Calculations on ZrSb$_{2}$ (space group I4/mcm, #140) with PBEsol yield a magnetic moment per atom of 0.00 μB/atom.

With r2SCAN, we obtain for LiIrO3 (space group C2/m) a magnetic moment per atom of 0.00 μB/atom.

With r2SCAN+rVV10, we obtain for Ga$_{2}$SeS$_{2}$ (space group P-3m1, #164) a magnetic moment per atom of 0.00 μB/atom.

Calculations on Li$_{4}$(C$_{2}$)(CN$_{2}$) (space group P4/mmm, #123) with r2SCAN yield a magnetic moment per atom of 0.00 μB/atom.

Calculations on RuGe$_{20}$Te$_{2}$ (space group P-3m1, #164) with r2SCAN+rVV10 yield a magnetic moment per atom of 0.00 μB/atom.

Calculations on Na$_{2}$AgSbS$_{4}$ (space group I-4, #82) with r2SCAN+rVV10 yield a magnetic moment per atom of 0.00 μB/atom.

Calculations on Pt$_{2}$Hf$_{8}$N$_{7}$ (space group R3m, #160) with r2SCAN yield a magnetic moment per atom of 0.00 μB/atom.

With HSEsol, we obtain for AgMg$_{26}$Se$_{26}$I (space group F-43m, #216) a magnetic moment per atom of 0.00 μB/atom.